Calculated properties

Task: estimate the DFT (PBEsol) result for Zr3Pt2NiGe3 [P3m1].
Answer: bulk modulus B_0 155 GPa

Q: What does PET-OMat-S (machine-learned potential) give for ordered NaBr0.5I0.5 [P4/mmm]?
A: The bulk modulus B_0 is 15 GPa.